DFT results

Formula  Symmetry  System  Functional  Density of electronic states g(E) within roughly 0.4 eV on either side of the Fermi level [states/eV per atom]
Au3Ag3Sn2  Amm2  Ni substituting for Au (site 2 of 2), 1 in 12  DFT-PBE  0.325
hcp Zn  P63/mmc  (10-10) surface, 9.1 Å film  RPBE  0.321